DFT results

bare RuO2(110), ordered monolayer of the carboxylic acid C7H6O2 (R-COOH → RCOO* + H*, R = phenyl, H* on a surface anion) by optB88-vdW on rev-vdW-DF2 geometries (remark: not checked against measurements; r2SCAN+rVV10's magnetism here may be an artefact; a small difference, which magnifies errors; at one density or more, without spin, though the layer may be magnetic) → incremental reaction energy per added molecule (2.55 → 3.40 nm⁻², negative if exothermic) -1.9 eV
pristine ZrN(100), ordered monolayer of the amine C8H19N (R-NH2 → RNH2*, R = octyl) by rev-vdW-DF2 (remark: not checked against measurements; a small difference, which magnifies errors) → incremental reaction energy per added molecule (3.18 → 3.82 nm⁻², negative if exothermic) -1.4 eV, incremental reaction energy per added molecule (3.82 → 4.77 nm⁻², negative if exothermic) -1.3 eV
bare AlN(10-10), ordered monolayer of the amine C8H19N (R-NH2 → RNH2*, R = octyl) by r²SCAN+rVV10 on rev-vdW-DF2 geometries (remark: not checked against measurements; a small difference, which magnifies errors; at one density or more, protons moved, so the layer isn't quite the equation's product) → incremental reaction energy per added molecule (2.59 → 3.24 nm⁻², negative if exothermic) -3.3 eV, incremental reaction energy per added molecule (3.24 → 4.32 nm⁻², negative if exothermic) -3.0 eV
H–Ge(111) (one H on each surface Ge), ordered monolayer of the alkene C12H7F17 (Ge-H* + R-CH=CH2 → Ge-CH2CH2R*, R = 1H,1H,2H,2H-perfluorodecyl) by BEEF-vdW on rev-vdW-DF2 geometries (remark: not checked against measurements; a small difference, which magnifies errors) → incremental reaction energy per added molecule (2.41 → 2.89 nm⁻², negative if exothermic) -2.8 eV, incremental reaction energy per added molecule (2.89 → 3.61 nm⁻², negative if exothermic) -1.5 eV
bare tetragonal SrTiO3(001), TiO2-ended, ordered monolayer of the carboxylic acid C5H10O2 (R-COOH → RCOO* + H*, R = butyl, H* on a surface anion) by optB88-vdW on rev-vdW-DF2 geometries (remark: not checked against measurements; a small difference, which magnifies errors) → incremental reaction energy per added molecule (3.30 → 4.95 nm⁻², negative if exothermic) -1.1 eV
bare RuAl(110), ordered monolayer of the thiol C6H5F9S (R-SH → RS* + ½ H2, R = 1H,1H,2H,2H-perfluorohexyl) by rev-vdW-DF2 (remark: not checked against measurements; r2SCAN+rVV10's magnetism here may be an artefact; a small difference, which magnifies errors) → incremental reaction energy per added molecule (2.28 → 2.66 nm⁻², negative if exothermic) -3.2 eV, incremental reaction energy per added molecule (2.66 → 3.19 nm⁻², negative if exothermic) -2.8 eV
bare Ni(111), ordered monolayer of the sulfonic acid C6H6O3S (R-SO3H → RSO3* + ½ H2, R = phenyl) by optB88-vdW on rev-vdW-DF2 geometries (remark: not checked against measurements; a small difference, which magnifies errors) → incremental reaction energy per added molecule (3.21 → 3.85 nm⁻², negative if exothermic) -1.5 eV, incremental reaction energy per added molecule (3.85 → 4.81 nm⁻², negative if exothermic) -1.4 eV
clean tantalum (110) surface, ordered monolayer of the carboxylic acid C13H26O2 (R-COOH → RCOO* + ½ H2, R = dodecyl) by BEEF-vdW on rev-vdW-DF2 geometries (remark: not checked against measurements; a small difference, which magnifies errors; at one density or more, a carboxylate has bent over, and binds through its carbon too) → incremental reaction energy per added molecule (3.72 → 4.35 nm⁻², negative if exothermic) -2.9 eV, incremental reaction energy per added molecule (4.35 → 5.21 nm⁻², negative if exothermic) -2.7 eV